1. In5GaP3As3 (Cm, #8), neutral vacancy on the In sublattice (VIn) (site 3 of 5), 36-atom cell: r²SCAN computed largest energy gap near the Fermi level 0.633 eV, computed gap between the highest occupied and lowest unoccupied levels 0.000 eV
2. Bi3SbSTe5 (Cm, #8), neutral vacancy on the Bi sublattice (VBi) (site 2 of 3), 30-atom cell: HSE06+D3(BJ) (remark: doubtful: the moment doesn't fit the electron count, so bands are partly filled on this k-mesh) computed largest energy gap near the Fermi level 0.504 eV, computed gap between the highest occupied and lowest unoccupied levels 0.000 eV, total spin magnetic moment of the cell 2 Bohr magnetons, maximum atom-resolved spin moment 0.305 Bohr magnetons
3. SrCa2ZnO4 (Cmcm, #63): optPBE-vdW computed largest energy gap near the Fermi level 3.154 eV, computed gap between the highest occupied and lowest unoccupied levels 3.154 eV
4. Ga2SSe2 (I41md, #109), Ge atom occupying a Ga lattice site (GeGa), 1 in 12: r²SCAN+rVV10 computed largest energy gap near the Fermi level 0.853 eV, computed gap between the highest occupied and lowest unoccupied levels 0.000 eV
5. Mo2SSe2Te, P atom occupying a Se lattice site (PSe) (site 2 of 2) in a sheet, 1 in 12: HSE computed largest energy gap near the Fermi level 0.887 eV, computed gap between the highest occupied and lowest unoccupied levels 0.747 eV, total spin magnetic moment of the cell 1 Bohr magnetons, maximum atom-resolved spin moment 0.262 Bohr magnetons
6. Ba2AuO2Cl (R-3m, #166), neutral vacancy on the O sublattice (VO), 42-atom cell: B1WC computed largest energy gap near the Fermi level 2.767 eV, computed gap between the highest occupied and lowest unoccupied levels 2.767 eV
7. Al3AsSb2 (Pm, #6): HSE computed largest energy gap near the Fermi level 1.311 eV, computed gap between the highest occupied and lowest unoccupied levels 1.311 eV
8. β-Sr2SiO4 (P21/c): HSE computed largest energy gap near the Fermi level 6.213 eV, computed gap between the highest occupied and lowest unoccupied levels 6.213 eV
9. PbCdS2 (Cm): GGA-PBEsol computed largest energy gap near the Fermi level 0.857 eV, computed gap between the highest occupied and lowest unoccupied levels 0.857 eV
10. GaS2 (P-1, #2): optPBE-vdW computed largest energy gap near the Fermi level 1.084 eV, computed gap between the highest occupied and lowest unoccupied levels 1.084 eV
11. InGa2AlAs4 (Amm2, #38): r²SCAN+D3(BJ) computed largest energy gap near the Fermi level 0.917 eV, computed gap between the highest occupied and lowest unoccupied levels 0.917 eV
12. Ga6P5As (P31m, #157), C atom occupying a P lattice site (CP) (site 1 of 2), 1 in 15: GGA-PBEsol computed largest energy gap near the Fermi level 1.129 eV, computed gap between the highest occupied and lowest unoccupied levels 0.000 eV
13. Cs2SnHg2Te4 (P-1, #2), neutral vacancy on the Hg sublattice (VHg), 36-atom cell: LDA (remark: doubtful: a reported test of magnetic order or of stability may not show what is said of it) computed largest energy gap near the Fermi level 0.515 eV, computed gap between the highest occupied and lowest unoccupied levels 0.060 eV
14. RbCdInCl6 (P312, #149), neutral native Cl interstitial (Cl(i)), 27-atom cell: AM05 (remark: doubtful) computed largest energy gap near the Fermi level 1.919 eV
15. Cd6S4SeTe (P3m1, #156), neutral vacancy on the Cd sublattice (VCd) (site 4 of 6), 36-atom cell: HSEsol computed largest energy gap near the Fermi level 0.875 eV, computed gap between the highest occupied and lowest unoccupied levels 0.000 eV
16. Cs2K2HgAs2 (R-3m), neutral Hg vacancy, 28-atom cell: DD-r²SCANH (remark: doubtful) computed largest energy gap near the Fermi level 1.141 eV